{"compound": "Fe3Co", "system": "(010) film, about 8 Å thick ({110} on the underlying cubic axes), with Cu for the outermost Co", "method": "r2SCAN", "net spin moment [μB per atom]": 2.31}
{"compound": "W2S3Se", "space_group": "Cm", "system": "sheet, 2 layers", "method": "PBEsol", "remark": "doubtful", "ionization potential (IP) [eV]": 4.98}
{"compound": "ZrGe2Si3O12", "space_group": "P1", "method": "r2SCAN+D3(BJ)-ATM", "mean high-frequency relative permittivity": 2.707, "n_avg (long-wavelength limit, mean over directions)": 1.645}
{"compound": "orthorhombic intermetallic RhCo", "space_group": "Amm2", "method": "PBEsol", "calculated band-gap energy [eV]": 0.00}
{"compound": "monoclinic W₂SSe₃", "space_group": "P2/m", "system": "2D slab, 1-layer", "method": "PBE", "reciprocal of the direction-averaged inverse hole effective mass [m₀]": 0.442}
{"compound": "MoAlB MAB phase", "space_group": "Cmcm", "system": "(001)-oriented surface, d_slab = 7.7 Å", "method": "PBEsol", "surface formation energy [J/m^2]": 3.06}
{"compound": "Na4ZnCdS4", "space_group": "I222", "method": "r2SCAN", "ΔH_f [eV/atom]": -1.12}
{"compound": "Cu4Zn2ZrGeS8", "space_group": "Amm2", "method": "PBEsol", "average electron effective mass [m₀]": 0.17}
{"compound": "ferruccite (NaBF4)", "space_group": "Cmcm", "system": "(001) surface, 13.7 Å film", "method": "PBE+D3", "remark": "doubtful: it includes the strain energy of another functional's geometry", "surface formation energy [J/m^2]": 0.22}
{"compound": "rhombohedral Al₅BN₆", "space_group": "R3", "system": "substitutional Ge on the B site (Ge(B)), 1 in every 4 substituted", "method": "PBE+D3", "remark": "doubtful: it includes the strain energy of another functional's geometry", "ΔE_sub [eV]": 3.15}
{"compound": "TiCl4", "space_group": "P2/c", "method": "PBE+D3(BJ)", "ΔH_f [eV/atom]": -1.65}
{"compound": "trigonal zirconium titanium nitride ZrTi₂N₃", "space_group": "P-3m1", "system": "(10-10)-oriented surface, d_slab = 5.3 Å", "method": "PBE", "remark": "doubtful: it includes the strain energy of another functional's geometry", "surface formation energy [J/m^2]": 2.68}
{"compound": "lanthanum hafnium oxide pyrochlore", "method": "PBEsol", "remark": "doubtful", "average electron effective mass [m₀]": 2.07}
{"compound": "orthorhombic Cd₃SSe₂", "space_group": "Imm2", "system": "(010)-oriented surface, d_slab = 6.4 Å", "method": "PBE", "CBM depth below vacuum [eV]": 4.17}
{"compound": "TiO", "system": "(10-11) film, about 7 Å thick, with Se for the outermost O", "method": "AM05", "workfunction [eV]": 4.38}
{"compound": "YSc3InN5", "space_group": "Imm2", "system": "(010) surface, 6.9 Å film", "method": "optB88-vdW", "CBM depth below vacuum [eV]": 3.24}
{"compound": "rhombohedral potassium yttrium tetrafluoride", "space_group": "R-3m", "system": "(11-20)-oriented surface, d_slab = 10.1 Å", "method": "PBE0", "ionization potential (IP) [eV]": 9.53}
{"compound": "monoclinic intermetallic CuAl₆", "space_group": "C2/m", "system": "(100)-oriented surface, d_slab = 11.2 Å", "method": "LDA", "DOS within ~0.2 eV of E_F [states/eV per atom]": 0.391}
{"compound": "Pt2GeSi", "space_group": "Pmc21", "system": "(010) surface, 18.0 Å film", "method": "LDA", "workfunction [eV]": 4.94}
{"compound": "monoclinic Sc₂Sb₂S₃Te₃", "space_group": "Cm", "method": "PET-OMat-S+D3(BJ) (machine-learned potential)", "average volume per atom [Å³ per atom]": 26.6}
{"compound": "hexagonal tantalum niobium carbide Ta₂NbC₃", "space_group": "P-6m2", "method": "LDA", "DOS within ~0.4 eV of E_F [states/eV per atom]": 0.435}
{"compound": "monoclinic vanadium tantalum telluride VTaTe₄", "space_group": "P2/m", "system": "2D slab, 1-layer", "method": "PBE", "DOS within ~0.2 eV of E_F [states/eV per atom]": 0.476, "spin polarization ratio near the Fermi energy [%]": 14.32, "highest spin moment of any atom [Bohr magnetons]": 1.913}
{"compound": "HfSn2GeO8", "space_group": "Imm2", "system": "neutral Hf-on-Sn antisite (site 1 of 2), 36-atom cell, from the pure elements", "method": "PBE", "energy of formation [eV]": -5.83}
{"compound": "Li7SbO6", "space_group": "R3", "system": "neutral Li vacancy (site 3 of 3), 28-atom cell, from the pure elements", "method": "PET-OMat-S+D3(BJ) (machine-learned potential)", "energy of formation [eV]": 4.03}
{"compound": "LaCu2", "space_group": "P6/mmm", "system": "(10-11) surface, 10.5 Å film", "method": "PBEsol", "workfunction [eV]": 2.65}
{"compound": "orthorhombic In₂AlAs₂Sb", "space_group": "Imm2", "system": "(010)-oriented surface, d_slab = 4.3 Å", "method": "PBEsol", "calculated band-gap energy [eV]": 0.97}
{"compound": "rubidium fluoride", "system": "(001) thin film, thickness ~11 Å, K replacing the outermost Rb atoms", "method": "r2SCAN", "CBM depth below vacuum [eV]": 0.35}
{"compound": "CSi3", "space_group": "P3m1", "method": "GFN1-xTB (tight binding)", "DOS within ~0.4 eV of E_F [states/eV per atom]": 0.101}
{"compound": "orthorhombic tungsten molybdenum telluride WMoTe₄", "space_group": "Pmma", "system": "2D slab, 2-layer", "method": "LDA", "calculated lowest direct bandgap [eV]": 1.003}
{"compound": "wurtzite AlAs", "space_group": "P63mc", "system": "(11-20) surface, 10.0 Å film", "method": "PBEsol", "average nearest-neighbour interatomic distance [angstrom]": 2.434, "distance between the top and bottom atomic planes of the slab [angstrom]": 8.419, "minimum interatomic distance [angstrom]": 2.402}
{"compound": "Cs2SnBr2I4", "space_group": "I4/mmm", "system": "(101) surface, 6.8 Å film", "method": "HSE06@PBE", "ionization potential (IP) [eV]": 6.36}
{"compound": "trigonal InGaPAs", "space_group": "P3m1", "method": "PET-OMat-S (machine-learned potential)", "average volume per atom [Å³ per atom]": 25.1}